La₃ZnIn₂ in P4/mmm, no. 123 / r²SCAN / E_form: -0.54 eV atom⁻¹
TiVSnS₆ in R3, no. 146 / LDA (remark: doubtful: it includes the strain energy of another functional's geometry) / E_form: -0.90 eV atom⁻¹
Ir₆Zn₃AlGa₂ in Cmmm, no. 65 / r²SCAN / E_form: -0.49 eV atom⁻¹
Ag₃AsO₃ in R3c, no. 161 / r²SCAN / E_form: -0.67 eV atom⁻¹
TaFeP in Pnma, no. 62 / PBEsol / E_form: -0.96 eV atom⁻¹
Zr₃Ti₄N₇ in R3̄m, no. 166 / r²SCAN / E_form: -1.90 eV atom⁻¹
SrCuGaN in P4/nmm / r²SCAN / E_form: -0.51 eV atom⁻¹
AuCu2InSn4 in P-3m1 / LDA (remark: doubtful: it includes the strain energy of another functional's geometry) / E_form: 0.02 eV atom⁻¹
AgNCS in P2₁/m, no. 11 / SevenNet-l3i5+D3(BJ) (machine-learned potential) / E_form: 0.23 eV atom⁻¹; vs measured: AgNCS (C2/c): formation enthalpy = 87.86 kJ/mol, or 0.2277 eV/atom
Nb₂WB₆ in R3̄m, no. 166 / r²SCAN / E_form: -0.52 eV atom⁻¹
NiBi in Cmcm, no. 63 / LDA (remark: doubtful: it includes the strain energy of another functional's geometry) / E_form: 0.02 eV atom⁻¹; vs measured: NiBi (hexagonal, P63/mmc): formation enthalpy = -7.7 kJ/mol (298 K)
ordered Al₂Te₂.₅S₀.₅ in Cm, no. 8 / r2SCAN+D4 (remark: doubtful: it includes the strain energy of another functional's geometry) / E_form: -0.64 eV atom⁻¹